DFT results

[r2SCAN+rVV10] hydroxylated α-Al2O3(0001) with 15.3 bridging OH/nm², reaction O-H* + (O)2Al(OiPr)* → (O)3Al* + iPrOH (later ligand exchange; following O-H* + AlMe2(OiPr) → O-AlMe(OiPr)* + CH4 and then O-H* + O-AlMe(OiPr)* → (O)2Al(OiPr)* + CH4; the grafted Al is bonded to two O and one OH of the surface), 1.37 nm² supercell: Bader charge of the reacting H atom at the transition state = 0.61 e, Bader charge of the reacting Al atom at the transition state = 2.57 e
[r2SCAN+rVV10] clean W(110), reaction C5H5* → C5H4* + H* (ligand's decomposition on a metal; following CpH → C5H5* + H), 1.13 nm² supercell: Bader charge of the reacting H atom at the transition state = -0.12 e
[r2SCAN+rVV10] β-Si3N4(0001) with 6.0 NH2 and 6.0 NH per nm², reaction N-H* + Ga(NMe2)3 → N-Ga(NMe2)2* + HNMe2 (first ligand exchange), 1.50 nm² cell (remark: charges from the smooth valence density): Bader charge on the reacting H atom in the transition state = 0.48 e, Bader charge on the reacting Ga atom in the transition state = 1.67 e